Computed values

Formula	Space group	Functional	Formation energy [eV per atom]	observed
TaCu₃Po₄	P3m1, trigonal	DFT-r2SCAN	0.21	-
ScGeO	P4/nmm, tetragonal	DFT-r2SCAN	-2.25	-
MgSe	P63/mmc	r²SCAN+rVV10	-1.47	MgSe (rocksalt, Fm-3m): formation enthalpy = -272.3 kJ/mol, or -1.411 eV/atom (298 K)
Sr₃BP₃	P6₃/m, hexagonal	DFT-HSE06	-0.88	-
lanthanum molybdenum oxide La₅Mo₄O₁₆	P1, triclinic	r²SCAN+U	-2.99	-
Cu4Se5S	Pmmn	DFT-r2SCAN	-0.11	-
BiSnSe2	P4/mmm	r²SCAN+rVV10	-0.28	-
intermetallic ZnGa₇	Pm, monoclinic	DFT-r2SCAN	0.01	-
palladium rhenium oxide PdRe₂O₈	Fddd, orthorhombic	vdW-DF3-opt2	-1.40	-
B₂O₃	Cm, monoclinic	DFT-HSE06	-2.48	B2O3 (phase not stated): formation enthalpy = -1272.8 kJ/mol (298 K, crystalline)
Ni₆GeO₈	Fm3̄m, cubic	r²SCAN+U+rVV10	-1.38	-
TaMo3O8	P1	DFT-r2SCAN	-2.31	-